Computed values

1. Ta4ReWMnCr (space group Pmm2), 1 + 1 superlattice: PET-OMat-S (machine-learned potential) arithmetic mean of the Voigt and Reuss shear moduli 96.76 GPa, E_VRH 255.7 GPa, highest Γ-point phonon frequency of the simulation cell 265.4 cm^-1, Poisson's ratio νH in the Hill approximation 0.322, polycrystalline longitudinal elastic wave velocity vl 4.821 km/s, transverse wave speed cT in a polycrystalline solid 2.473 km/s
2. MnMoIr6 (space group P-6m2), periodic 1/1 multilayer: PET-OMat-S (machine-learned potential) arithmetic mean of the Voigt and Reuss shear moduli 144.9 GPa, E_VRH 369.4 GPa, highest Γ-point phonon frequency of the simulation cell 201.7 cm^-1, Poisson's ratio νH in the Hill approximation 0.275, polycrystalline longitudinal elastic wave velocity vl 4.966 km/s, transverse wave speed cT in a polycrystalline solid 2.767 km/s
3. Pb3SeSI2 (space group Cm), periodic 1/1 multilayer: PET-MAD-S 1.6 (machine-learned potential) arithmetic mean of the Voigt and Reuss shear moduli 8.98 GPa, E_VRH 22.98 GPa, highest Γ-point phonon frequency of the simulation cell 200.1 cm^-1, Poisson's ratio νH in the Hill approximation 0.280, polycrystalline longitudinal elastic wave velocity vl 2.149 km/s, transverse wave speed cT in a polycrystalline solid 1.188 km/s
4. Sr2MgZnP2F2 (space group P-4m2), periodic 1/1 multilayer: WC arithmetic mean of the Voigt and Reuss shear moduli 36.51 GPa, E_VRH 91.11 GPa, highest Γ-point phonon frequency of the simulation cell 376.0 cm^-1, median energy of optical excitations 4.460 eV, Poisson's ratio νH in the Hill approximation 0.248, polycrystalline longitudinal elastic wave velocity vl 5.158 km/s
5. NiPtCu6 (space group I4mm), periodic 1/1 multilayer: PET-OMat-S (machine-learned potential) arithmetic mean of the Voigt and Reuss shear moduli 56.04 GPa, E_VRH 150.9 GPa, highest Γ-point phonon frequency of the simulation cell 250.1 cm^-1, Poisson's ratio νH in the Hill approximation 0.347, polycrystalline longitudinal elastic wave velocity vl 4.697 km/s, transverse wave speed cT in a polycrystalline solid 2.276 km/s
6. TaNbGa (space group I4mm): PET-OMat-S (machine-learned potential) arithmetic mean of the Voigt and Reuss shear moduli 75.65 GPa, E_VRH 196.6 GPa, C11 232.8 GPa, C12 150.6 GPa, C13 100.7 GPa, C33 298.7 GPa
7. Ca6SnGeO2 (space group P4/mmm), periodic 1/1 multilayer: PBEsol arithmetic mean of the Voigt and Reuss shear moduli 50.65 GPa, E_VRH 119.2 GPa, Poisson's ratio νH in the Hill approximation 0.176, polycrystalline longitudinal elastic wave velocity vl 5.949 km/s, transverse wave speed cT in a polycrystalline solid 3.728 km/s, Debye temperature derived from elastic moduli 442.1 K
8. MnFeNi4Si2 (space group P4/mmm): MACE-MPA-0 (machine-learned potential) arithmetic mean of the Voigt and Reuss shear moduli 69.23 GPa, E_VRH 184.5 GPa, C11 214.5 GPa, C12 147.0 GPa, C13 170.4 GPa, C33 279.6 GPa
9. ZnSnTe2 (space group R-3m), periodic 1/1 multilayer: PET-OMat-S (machine-learned potential) arithmetic mean of the Voigt and Reuss shear moduli 15.03 GPa, E_VRH 40.50 GPa, Poisson's ratio νH in the Hill approximation 0.347, polycrystalline longitudinal elastic wave velocity vl 3.142 km/s, transverse wave speed cT in a polycrystalline solid 1.520 km/s, Debye temperature derived from elastic moduli 167.4 K
10. W2Pt2AlCu (space group P4mm), periodic 1/1 multilayer: MACE-MPA-0 (machine-learned potential) arithmetic mean of the Voigt and Reuss shear moduli 59.11 GPa, E_VRH 160.8 GPa, highest Γ-point phonon frequency of the simulation cell 259.0 cm^-1, Poisson's ratio νH in the Hill approximation 0.360, polycrystalline longitudinal elastic wave velocity vl 4.122 km/s, transverse wave speed cT in a polycrystalline solid 1.927 km/s
11. FeNi4 (space group I4/m): MEAM (force field) arithmetic mean of the Voigt and Reuss shear moduli 83.66 GPa, E_VRH 217.5 GPa, C11 273.3 GPa, C12 121.5 GPa, C13 146.8 GPa, C33 251.5 GPa
12. FeCo2Pt2Pd3 (space group I4mm), periodic 1/1 multilayer: EAM (force field) arithmetic mean of the Voigt and Reuss shear moduli 64.37 GPa, E_VRH 175.9 GPa, highest Γ-point phonon frequency of the simulation cell 251.5 cm^-1, Poisson's ratio νH in the Hill approximation 0.367, polycrystalline longitudinal elastic wave velocity vl 4.745 km/s, transverse wave speed cT in a polycrystalline solid 2.177 km/s